{"formula": "Ru2Cu4Al5In3", "sg": "C2", "xc": "DFT (PBEsol)", "calculated band gap [eV]": 0.00}
{"formula": "CoZr4N5", "sg": "I4/m", "case": "no spin", "xc": "HISS", "calculated band gap [eV]": 0.00}
{"formula": "Pb4SnSeTe4", "sg": "I4/mmm", "xc": "HSE06 hybrid DFT", "calculated band gap [eV]": 0.76}
{"formula": "Mn2Fe3Co2Ni3", "sg": "P4/mmm", "xc": "HSE06 hybrid DFT", "calculated band gap [eV]": 0.00}
{"formula": "Ni3Cu7", "sg": "C2/m", "case": "+3% biaxial strain in the (010) plane", "xc": "vdW-DF2", "calculated band gap [eV]": 0.00}
{"formula": "Sr2MnN2O8", "sg": "C2/m", "xc": "HSE06 hybrid DFT", "remark": "doubtful: two programs disagree under PBEsol", "calculated band gap [eV]": 3.38}
{"formula": "CrAg3Te4", "sg": "P-43m", "xc": "DFT (PBEsol)", "calculated band gap [eV]": 0.00}
{"formula": "Se", "sg": "C2221", "xc": "DD-RSH-CAM", "calculated band gap [eV]": 1.53, "measured": "Se (grey selenium): band gap 1.8 eV (300 K)"}
{"formula": "Cs2PuCl6", "sg": "P-3m1", "xc": "HSE06 hybrid DFT", "calculated band gap [eV]": 2.95}
{"formula": "YRu4Pb6", "sg": "I-42m", "xc": "DFT (PBEsol)", "calculated band gap [eV]": 0.00}
{"formula": "Cr4Zn2CAs", "sg": "P-3m1", "xc": "HSE06 hybrid DFT", "remark": "doubtful: the cell isn't fully relaxed", "calculated band gap [eV]": 0.00}
{"formula": "In2Ge2O7", "sg": "C2/m", "case": "at 9 GPa", "xc": "evGW0@r2SCAN", "calculated band gap [eV]": 4.83, "measured": "In2Ge2O7 (C2/m) at ambient pressure: band gap 4.43 eV"}